Calculated properties

the gas-phase ligand exchange Nb(CH3)3Cl2 + Zn(C2H5)2 → Nb(C2H5)(CH3)3Cl + Zn(C2H5)Cl; ωB97X-D3(BJ); d(Nb-Cl) for the reacting bond of reactant 1: 2.32 Å; Mayer bond order (MBO) of the reactive Nb–Cl bond in the first reactant: 1.15; Hirshfeld charge q_Nb in reactant 1: 0.79 e; bond distance d(Zn–C) (reactant 2, reacting bond): 1.96 Å; MBO(Zn–C) for the reacting bond in the second reactant: 0.97; q_Hirshfeld(Zn) in reactant 2: 0.48 e